Calculated properties

Task: estimate the PBE0-D3(BJ)//ωB97X-D3(BJ) result for the Si(SiH3)F⁻ + F dissociation channel of electron attachment to an isolated Si(SiH3)F2 molecule (remark: not checked against measurements).
Answer: thermochemical threshold energy at 0 K 3.97 eV

Task: estimate the CCSD(T)//ωB97X-D3(BJ) result for the gas-phase ion-pair formation e⁻ + ZnCl(NSi2H6) → ZnCl⁻ + NSi2H6⁺ (rearranged) + e⁻ (remark: not checked against measurements).
Answer: thermochemical threshold energy at 0 K 7.74 eV

Task: estimate the ωB97M-V//ωB97X-D3(BJ) result for the electron-induced fragmentation of gas-phase TeF into F⁺, a neutral tellurium atom and 2 outgoing electrons (remark: not checked against measurements).
Answer: thermochemical threshold energy at 0 K 20.93 eV

Task: estimate the r²SCAN-D4//ωB97X-D3(BJ) result for the gas-phase dissociative electron attachment e⁻ + HfF4(NHMe2) → HfF4⁻ + HNMe2 (remark: not checked against measurements).
Answer: thermochemical threshold energy at 0 K 0.76 eV

Q: What does CCSD(T)//ωB97X-D3(BJ) give for the gas-phase dissociative electron attachment e⁻ + YCl2(NHMe) → YCl(NHMe)⁻ + Cl (remark: not checked against measurements)?
A: The thermochemical threshold energy at 0 K is 4.13 eV.

Q: What does PBE0-D3(BJ)//ωB97X-D3(BJ) give for the gas-phase dissociative electron attachment e⁻ + TeH(CF3) → TeH + CF3⁻ (remark: not checked against measurements)?
A: The thermochemical threshold energy at 0 K is 0.58 eV.

Task: estimate the ωB97M-V//ωB97X-D3(BJ) result for ion-pair dissociation of gaseous CdCl into Cd⁺ and Cl⁻ by electron impact (remark: not checked against measurements).
Answer: thermochemical threshold energy at 0 K 7.21 eV

Q: What does r²SCAN-D4//ωB97X-D3(BJ) give for the gas-phase ion-pair formation e⁻ + Mg(OEt) → Mg⁺ + OEt⁻ + e⁻ (remark: not checked against measurements)?
A: The thermochemical threshold energy at 0 K is 8.43 eV.

Q: What does CCSD(T)//ωB97X-D3(BJ) give for the gas-phase dissociative ionization e⁻ + mmp → CH3OCH2C(O)CH3⁺ + CH3 + 2 e⁻ (parent molecule: 1-methoxy-2-methyl-2-propoxyl radical) (remark: not checked against measurements)?
A: The thermochemical threshold energy at 0 K is 9.27 eV.

Q: What does PBE0-D3(BJ)//ωB97X-D3(BJ) give for the gas-phase dissociative electron attachment e⁻ + CHF2Br → CHF2⁻ + Br (remark: not checked against measurements)?
A: The thermochemical threshold energy at 0 K is 2.43 eV.

Task: estimate the PBE0-D3(BJ)//ωB97X-D3(BJ) result for the gas-phase dissociative ionization e⁻ + MoO2Et → MoO2 + C2H5⁺ + 2 e⁻ (remark: not checked against measurements).
Answer: thermochemical threshold energy at 0 K 11.23 eV

Q: What does r²SCAN-D4//ωB97X-D3(BJ) give for the gas-phase dissociative electron attachment e⁻ + AsH2(OMe) → AsH2⁻ + OCH3 (remark: not checked against measurements)?
A: The thermochemical threshold energy at 0 K is 1.43 eV.

Task: estimate the r²SCAN-D4//ωB97X-D3(BJ) result for the gas-phase dissociative electron attachment e⁻ + Te(SMe)2 → Te(SMe) + SMe⁻ (remark: not checked against measurements).
Answer: thermochemical threshold energy at 0 K 0.33 eV

Task: estimate the ωB97M-V//ωB97X-D3(BJ) result for the Fe(CO)⁻ + F dissociation channel of electron attachment to an isolated FeF(CO) molecule (remark: not checked against measurements; spin-contaminated).
Answer: thermochemical threshold energy at 0 K 4.84 eV

Task: estimate the B2GP-PLYP-D3(BJ)//ωB97X-D3(BJ) result for the gas-phase ion-pair formation e⁻ + RuCpCl(CO) → RuCp(CO)⁺ + Cl⁻ + e⁻ (remark: not checked against measurements).
Answer: thermochemical threshold energy at 0 K 7.02 eV

Task: estimate the B2GP-PLYP-D3(BJ)//ωB97X-D3(BJ) result for the gas-phase ion-pair formation e⁻ + AlCl(NMe3) → Al(NMe3)⁺ + Cl⁻ + e⁻ (remark: not checked against measurements).
Answer: thermochemical threshold energy at 0 K 6.17 eV

Task: estimate the B2GP-PLYP-D3(BJ)//ωB97X-D3(BJ) result for the gas-phase dissociative electron attachment e⁻ + SiMe2(SH) → SiMe2⁻ + SH (remark: not checked against measurements).
Answer: thermochemical threshold energy at 0 K 2.48 eV

Task: estimate the CCSD(T)//ωB97X-D3(BJ) result for the gas-phase dissociative ionization e⁻ + AcOMe → CH3OCO⁺ + CH3 + 2 e⁻ (parent molecule: methyl acetate).
Answer: thermochemical threshold energy at 0 K 11.37 eV

Q: What does B2GP-PLYP-D3(BJ)//ωB97X-D3(BJ) give for the gas-phase dissociative electron attachment e⁻ + Si(O)H(OH) → Si(O)H⁻ + OH (remark: not checked against measurements)?
A: The thermochemical threshold energy at 0 K is 3.49 eV.

Task: estimate the r²SCAN-D4//ωB97X-D3(BJ) result for the gas-phase dissociative electron attachment e⁻ + CF3C≡CH → CF3CC + H⁻ (parent molecule: 3,3,3-trifluoropropyne) (remark: not checked against measurements).
Answer: thermochemical threshold energy at 0 K 4.94 eV

Q: What does ωB97M-V//ωB97X-D3(BJ) give for the gas-phase dissociative electron attachment e⁻ + MoCp(CO)3 → Mo(CO)3 + Cp⁻ (remark: not checked against measurements)?
A: The thermochemical threshold energy at 0 K is 2.27 eV.

Q: What does r²SCAN-D4//ωB97X-D3(BJ) give for the reaction PO2F(g) + e⁻ → PO2⁺(g) + F(g) + 2e⁻ (remark: not checked against measurements)?
A: The thermochemical threshold energy at 0 K is 15.91 eV.

Q: What does r²SCAN-D4//ωB97X-D3(BJ) give for the reaction LaBr2(NH2)(g) + e⁻ → LaBr2⁺(g) + NH2(g) + 2e⁻ (remark: not checked against measurements)?
A: The thermochemical threshold energy at 0 K is 9.99 eV.

Task: estimate the PBE0-D3(BJ)//ωB97X-D3(BJ) result for the gas-phase dissociative ionization e⁻ + CF3C≡CH → CF3CC⁺ (rearranged) + H + 2 e⁻ (parent molecule: 3,3,3-trifluoropropyne).
Answer: thermochemical threshold energy at 0 K 15.68 eV

Q: What does CCSD(T)//ωB97X-D3(BJ) give for the gas-phase ion-pair formation e⁻ + BO2 → BO⁻ + O⁺ + e⁻ (remark: not checked against measurements)?
A: The thermochemical threshold energy at 0 K is 16.40 eV.

Task: estimate the r²SCAN-D4//ωB97X-D3(BJ) result for the gas-phase dissociative electron attachment e⁻ + GeH(vinyl) → Ge(vinyl)⁻ + H (remark: not checked against measurements).
Answer: thermochemical threshold energy at 0 K 1.60 eV

Task: estimate the r²SCAN-D4//ωB97X-D3(BJ) result for the gas-phase ion-pair formation e⁻ + BMe2(OCH2CF3) → BMe2⁺ + OCH2CF3⁻ + e⁻ (remark: not checked against measurements).
Answer: thermochemical threshold energy at 0 K 9.30 eV

Q: What does PBE0-D3(BJ)//ωB97X-D3(BJ) give for the gas-phase dissociative electron attachment e⁻ + GeMeEt → GeMe + C2H5⁻ (remark: not checked against measurements)?
A: The thermochemical threshold energy at 0 K is 2.87 eV.

Task: estimate the r²SCAN-D4//ωB97X-D3(BJ) result for the gas-phase dissociative electron attachment e⁻ + BiF2 → BiF⁻ + F (remark: not checked against measurements).
Answer: thermochemical threshold energy at 0 K 2.50 eV

Task: estimate the CCSD(T)//ωB97X-D3(BJ) result for dissociative attachment (e + SI → S⁻ + I, gas phase) (remark: not checked against measurements).
Answer: thermochemical threshold energy at 0 K 0.07 eV

Q: What does B2GP-PLYP-D3(BJ)//ωB97X-D3(BJ) give for the gas-phase dissociative ionization e⁻ + ZnPh2 → ZnPh⁺ + Ph + 2 e⁻ (remark: not checked against measurements)?
A: The thermochemical threshold energy at 0 K is 10.66 eV.

Q: What does PBE0-D3(BJ)//ωB97X-D3(BJ) give for the gas-phase dissociative ionization e⁻ + HfCl3(OEt) → HfCl3 + OEt⁺ (rearranged) + 2 e⁻ (remark: not checked against measurements)?
A: The thermochemical threshold energy at 0 K is 11.58 eV.